First-principles data

| crystal | symmetry | theory | exfoliation energy [meV/Å²] |
|---|---|---|---|
| ClOY | Pmmn | optB86b-vdW | 14.8 |